Computed values

compound, symmetry, case, functional, result, measured
TaRh, P21/m, -, SG4, density of states within about 0.2 eV of the Fermi energy 0.665 states/eV per atom; mean magnitude of the group velocity on the Fermi surface 4.697 10⁵ m/s; direction-averaged Drude plasma frequency 5.416 eV; directionally averaged resistivity–mean free path product 9.317 10⁻¹⁶ Ω m²; ΔE relative to P4/mmm 13.62 meV per atom, -
AlTiSc2N, "P4/mmm, No. 123", -, DFT (PBEsol), density of states within about 0.2 eV of the Fermi energy 0.647 states/eV per atom; arithmetic mean of the Voigt and Reuss shear moduli 94.36 GPa; E_VRH 228.6 GPa; stiffness matrix element C11 263.1 GPa; stiffness matrix element C12 40.96 GPa; stiffness matrix element C13 75.98 GPa, -
TiTaCu2, P2/m, -, HISS, density of states within about 0.2 eV of the Fermi energy 0.596 states/eV per atom; mean magnitude of the group velocity on the Fermi surface 4.801 10⁵ m/s, -
Ag, Fm-3m, +1.5% biaxial strain in the (111) plane, r2SCAN meta-GGA, density of states within about 0.2 eV of the Fermi energy 0.260 states/eV per atom; mean magnitude of the group velocity on the Fermi surface 14.68 10⁵ m/s; direction-averaged Drude plasma frequency 9.270 eV; ab-plane unscreened plasma frequency 9.232 eV; Drude ħω_p (c-axis component) 9.347 eV; directionally averaged resistivity–mean free path product 8.604 10⁻¹⁶ Ω m², "unstrained Ag (Fm-3m): plasma energy = 9.2 eV (Drude plasma energy), plasma energy = 8.88 eV (Drude fit to reflectance), plasma energy = 9.17 eV (Drude fit to measured dielectric function)"
PdLa3Ba, "I4mm, No. 107", keeping the BaSr3Pd lattice, HSE06 hybrid DFT, density of states within about 0.2 eV of the Fermi energy 1.859 states/eV per atom, -
AlAu2Ta, "P63/mmc, No. 194", -, vdW-DF2, density of states within about 0.2 eV of the Fermi energy 0.665 states/eV per atom, -
RuSc6P2, "P-62m, No. 189", -, N12, density of states within about 0.2 eV of the Fermi energy 1.202 states/eV per atom, -
Hg4S3Se, "I4/mmm, No. 139", keeping the Cd4S3Se lattice, DFT (PBEsol), density of states within about 0.2 eV of the Fermi energy 0.444 states/eV per atom, -